First-principles data

- Nb1 O3 Se1 Ta1 (P31m, #157): r2SCAN meta-GGA (remark: doubtful: it includes the strain energy of another functional's geometry) energy of mixing ΔE_mix (reference states: Ta₂O₃Se and Nb₂O₃Se, both in space group P3m1) -4.230 meV atom⁻¹